Calculated properties

With r2SCAN+rVV10, we obtain for initially clean a-InGaZnO<sub>4</sub> after O → 2 Cl exchange at 0.9 O sites per nm² (surface area of 1.16 nm² per cell) (remark: one patch of a glass that a learned potential made) an energy of the highest occupied electronic state in the slab's upper half, with the vacuum level at zero of -7.31 eV and a conduction band minimum of the slab's upper half relative to vacuum of -5.47 eV. With DFT-HSE06, we obtain for Se on O's site in α-quartz SiO2 (space group P3221) (charge +1, spin 1/2, about C1 symmetry, nucleus: Se with 2 Si at 2.28 to 2.30 Å, part of the defect and with the most spin) (remark: the isotropic part lacks core polarization; in a test radical the isotropic part was over 25% off the all-electron value) a ⁷⁷Se A-tensor principal component of least magnitude of -445 MHz, an intermediate-magnitude principal value of the ⁷⁷Se hyperfine tensor of -453 MHz and a principal ⁷⁷Se hyperfine coupling constant (largest in magnitude) of 853 MHz.